Simulation summary

Formula & Space group & Case & Theory & Remark & Electron effective mass [mₑ] & experiment \\
\hline
Li$_2$ScYS$_4$ & C2/m & - & MS2 & doubtful & 0.54 & - \\
Ge4SSe2Te & Pm & -2% biaxial strain in the (001) plane & rev-vdW-DF2 & doubtful: the gap is so narrow that the bands may be inverted & 0.24 & - \\
Zn$_2$SSe & P-4m2 & - & WC & - & 0.12 & - \\
HfWO5 & Pm & +3.6% shear strain between [010] and [001] & AM05 & - & 0.67 & - \\
ScInN$_2$ & Pna2$_1$ & - & LDA & - & 0.50 & - \\
ordered In0.5Ga0.5AlO3 & R3 & +2.4% uniaxial deformation along [0001] & PBEsol & - & 0.30 & - \\
Lu$_4$AlNbO$_{10}$ & Cc & -1.2% biaxial strain in the (100) plane & r2SCAN & - & 8.27 & - \\
GeSi$_5$N$_8$ & I-4 & - & GFN1-xTB (tight binding) & - & 0.93 & - \\
MgTiO3 & C2/m & +1% biaxial strain in the (001) plane & PBE & doubtful & 3.43 & - \\
NaSnFBr$_2$ & P4/mmm & - & PBEsol & doubtful: the gap is so narrow that the bands may be inverted & 0.48 & - \\
8H-SiC & P63mc & -1.5% biaxial strain in the (10-10) plane & GFN1-xTB (tight binding) & - & 0.54 & unstrained SiC (alpha, wurtzite, P63mc): electron mass 0.6 m_e (300 K) \\
ZnAl$_2$SnN$_4$ & Pm & - & r2SCAN & - & 0.20 & - \\
Ge2AlTaO6 & P4/mmm & - & PBEsol & - & 0.24 & - \\
GeZr$_3$O$_8$ & Amm2 & - & PBE & - & 0.76 & - \\
HfZrSi$_2$O$_8$ & Amm2 & - & r2SCAN & - & 0.42 & - \\
tetragonal PbTiO3 & P4mm & - & rev-vdW-DF2 & doubtful & 0.81 & - \\
Li$_2$Mg$_3$F$_8$ & R-3m & - & LDA+U & - & 0.60 & - \\
BaPbHf$_2$O$_6$ & Pmm2 & - & r2SCAN & - & 0.90 & - \\
Pb$_3$CdSe$_2$Te$_2$ & R3m & - & PBEsol & - & 0.17 & - \\
Li$_2$AgAl$_3$O$_6$ & C2/m & -0.8% biaxial strain in the (001) plane & PBE+D3(BJ) & - & 0.45 & - \\
SnSi$_6$C$_7$ & R3m & +1% biaxial strain in the (0001) plane & r2SCAN & - & 0.39 & - \\
K2GeAs2 & Ibam & +1% biaxial strain in the (001) plane & PBEsol & - & 1.07 & - \\
HfZrO$_4$ & P2$_1$/m & +1.6% biaxial strain in the (001) plane, other dimensions held & PBEsol & - & 0.85 & - \\
ScBiAl2O6 & P-3m1 & - & rSCAN & - & 0.46 & - \\